First-principles data

At the DFT (r2SCAN) level, an O-vacancy complex with 2 N in place of 2 neighboring O, near the interface between amorphous HfO₂ and the amorphous In₂O₃ beneath it (distance from interface 1 into the amorphous In₂O₃: 0.6 Å) (remark: one site in one model; a lower structure may be missing; the defect moves or rebonds away from this site; an unsure charge correction; not checked against measurements) shows an E_pass (N₂ and O₂ molecular references, < 0 if exothermic) at EF = E_midgap of amorphous In₂O₃ of 5.77 eV.

At the hybrid DFT (HSE06) level, an O-vacancy complex with 2 N in place of 2 neighboring O, near the interface between amorphous SiO₂ and the amorphous InGaZnO₄ beneath it (distance from interface 1 into the amorphous InGaZnO₄: 1.3 Å) (remark: one site in one model; a lower structure may be missing; a nearby site is lower; a lower state of another sort isn't counted; includes a wider rearrangement of the stack; an unsure charge correction; not checked against measurements) shows an E_pass (N₂ and O₂ molecular references, < 0 if exothermic) at EF = E_midgap of amorphous InGaZnO₄ of 8.46 eV.